Simulation summary

Al<sub>2</sub>O<sub>3</sub>(0001) (α phase, hydroxylated, terminal OH: 5.1 nm⁻², bridging OH: 5.1 nm⁻²), C atom (in C6H8N, which has no bond to the surface; bonded to 2 C and N) of reacted aniline (turned into C6H8N (with H from the slab, with no bond to the surface)), at a coverage of 0.73/nm²; r2SCAN on r2SCAN+rVV10 geometries (remark: other products may be lower); Bader charge of C (ground state): 0.31 e; Bader charge of C (with the core hole, counting its charge): -0.89 e; adsorbate's gain of Bader electrons with the core hole (which overstates the charge transfer): 0.08
ferroelectric orthorhombic (Pca2_1) Hf<sub>0.5</sub>Zr<sub>0.5</sub>O<sub>2</sub>(001) sandwiched between short-circuited Si-terminated CoSi<sub>2</sub>(001) electrodes, 8 cation planes thick, ordered alloy, fluorite-type CoSi2 strained to fit the film, abrupt single-domain model, polarization counted from cubic fluorite, with 1/2 O removed and 1/2 F added for each outermost cation at its top interface, polarized away from the top interface; PBEsol with a finer k-mesh on r2SCAN+rVV10 geometries (remark: not checked against measurements; the electrode is strained by up to 5.1%; includes any change in the interface's reconstruction); energy change from the stoichiometric interface (relative to O2 and F2 at 0 K, uncorrected): 0.62 eV per O replaced
α-cristobalite SiO2(101) with 4.9 single silanols per nm², band of the symmetric Si-O stretch of O bonded to C and Si (mixed with the skeletal bend at Si bonded to C and three O; one mode per cell) at the reacting site after the step O-H* + SiPh(OMe)3 → O-SiPh(OMe)2* + MeOH, 1.6 nm² cell; r2SCAN+rVV10 (remark: such values missed their lab check in r2SCAN+rVV10; the product may have lower forms); harmonic wavenumber: 781 cm-1
Ag in Fm-3m, solute Al atoms; RPBE on r2SCAN geometries (remark: the same calculation in r2SCAN missed its lab check on differences between solutes); equilibrium activation energy of diffusion by vacancies, from its most stable site: 1.04 eV
AlCl3* → AlCl2* + Cl* on Al/Cu-terminated η2-CuAl(001) (axes b < c < a); rev-vdW-DF2 (remark: this method puts whole depositions too far uphill); reaction energy (each species adsorbed separately): 0.15 eV
gas-phase reaction CH2CCHCHCHCCH → CH2CCCHCHCCH + H; RPBE//PBE0-D3(BJ) (remark: not checked against measurements); reaction enthalpy at 298 K: 317.5 kJ/mol
aqueous-phase SiH<sub>2</sub>(OH)-H, before the bond indicated by the dash is attacked; ωB97M-V/SMD//B3LYP-D4; Si-H Wiberg bond order (bond to the leaving group): 0.91; intrinsic atomic orbital charge on the central Si: 1.05 e; intrinsic atomic orbital charge on the leaving H: -0.19 e; HOMO energy: -11.033 eV; LUMO energy (may be a diffuse state): 0.998 eV
reaction Mo((CH3)3CN)2Cl2* → Mo(CH3C(CH2)(CH3)N)((CH3)3CN)Cl2* + H* on Mo(110) precovered with 5.7 CH3 per nm², lateral cell area: 1.75 nm²; harmonic transition-state theory on rev-vdW-DF2 (remark: this method missed its lab check on clean surfaces' barriers; may be too fast, as any rise to the separated fragments isn't counted); log10 of the reaction probability per collision from the gas (300 °C, if the layer doesn't block it): 0.0
otherwise H-covered GaN(0001), strained by +3.0% in its plane, reaction NH3(g) + CH3* → NH2* + CH4(g) (exchange with a surface group; the molecule's H atom bonds to the surface group's C atom, and the rest of the molecule stays on the surface) at a surface Ga atom, H on three top atoms in four, a neighbouring Ga bears H, 1.11 nm² cell; rev-vdW-DF2//r2SCAN+rVV10 (remark: not checked against measurements); adsorption energy before reaction (negative if bound): -1.70 eV; reaction energy (from the separated reactants to the separated products): -0.56 eV; reaction energy (from the separated reactants to the adsorbed products, before desorption): -0.54 eV; desorption energy of the gaseous product: -0.03 eV
single Mn adatom on 1L-MoTe<sub>2</sub>; r2SCAN+rVV10 in VASP (remark: this method missed its lab check on barriers); hopping diffusion barrier in the easiest direction: 0.240 eV
aqueous reaction Si(OH)<sub>3</sub>-NHSiH<sub>3</sub> + F⁻ (Si–N cleavage, SiN_x cluster model), extra explicit waters: 6, etchant: 1 M, mechanism: associative; ωB97M-V/SMD//B3LYP-D4 (remark: this method missed its lab check); electronic energy of the third intermediate relative to the separated reactants (adduct): -39.5 kJ/mol; electronic energy of the fourth transition state relative to the separated reactants (Si-N breaks): -37.7 kJ/mol; electronic energy of the product complex relative to the separated reactants: -70.3 kJ/mol
HfO2 in Pca21, Si on Hf's site next to a vacancy of O, charge +1, spin 1/2, on the O site with 4 Hf at a mean 2.18 Å, about C1 symmetry, nucleus: Hf with 6 O at 2.05 to 2.24 Å, 3.37 Å from the atom with the most spin; r2SCAN on HSE06 geometries (remark: the electron may be partly the host's own); net spin on the atom (in its Voronoi cell): 0.148 electrons
clean W-terminated WC(0001) surface with an adsorbed Mn_6 cluster, lowest-lying isomer found, unreacted with the support; r2SCAN+rVV10 (remark: this method missed its lab check; a larger cell may hold a lower, longer shape); binding energy per atom against isolated adatoms (positive if bound): 0.40 eV; energy to detach one atom as an isolated adatom: 0.74 eV; binding energy per atom against free atoms (positive if bound): 3.46 eV; energy to split into adsorbed clusters of 4 and 2 atoms: 1.13 eV; energy to split into adsorbed clusters of 3 and 3 atoms: 0.74 eV
amorphous InZnO_x (In/Zn = 2/1), O atom (bonded to 2 In and 1 Zn; 3.23 Å from the defect) at interstitial H (charge -1; as H on metal; nearest metals In at 1.8 Å, Zn at 2.2 Å, Zn at 2.5 Å, In at 2.7 Å and In at 3.0 Å); r²SCAN (remark: such values missed their lab check; a learned potential made the glass; usually not the lowest form at this charge; includes a lasting rearrangement of the glass); quadrupole coupling C_Q of ¹⁷O: 5.10 MHz; field-gradient asymmetry η: 0.53
TiCl on Al<sub>3</sub>Ti(110) with Al termination and an C precoverage of 10.7 per nm², lateral cell area: 1.4 nm²; rev-vdW-DF2 (remark: the surface itself rearranges; an adsorbed state may be short-lived; the layer has a lower arrangement that the search missed; may include a further rebuilding of the surface); shortest bond from adsorbate Ti to surface Al: 2.65 Å; shortest bond from adsorbate Ti to surface Ti: 2.86 Å; shortest bond from adsorbate Cl to surface Al: 2.33 Å; Ti-Cl bond length within the adsorbate: 2.59 Å
the reaction CH3CH* → CH3* + CH* on Al-terminated NiAl(100); rev-vdW-DF2 (remark: not checked against measurements); reaction energy (each species adsorbed separately): -0.40 eV